Calculated properties

formula	space group	case	method	remark	result
shorted capacitor of wurtzite Al0.67Sc0.33N (0001) on Pt(111) and under Hf-ended HfN(111)	-	8 cation planes thick, ordered alloy with zigzag chains of the rarer cation, fcc Pt and rock-salt HfN strained to fit the film, abrupt single-domain model, polarized away from the top interface	RPBE on r2SCAN+rVV10 geometries	not checked against measurements	out-of-plane electric field E_film (negative if opposed to the polarization P) 7.1 MV/cm
HfZrO₄	Pc, no. 7	Sc_Hf-Ga_Hf associate, polar orthorhombic phase, Hf and Zr in alternate (001) planes, charge -1, spin 1/2, about C1 symmetry, nucleus: Zr with 7 O at 2.02 to 2.34 Å, 2.34 Å from the atom with the most spin	r2SCAN on HSE06 geometries	this charge is never the stable one; the isotropic part is numerically unsure by about 3 MHz; the isotropic part lacks core polarization; in a test radical the isotropic part was over 25% off the all-electron value	isotropic component of the ⁹¹Zr hyperfine tensor 5.28 MHz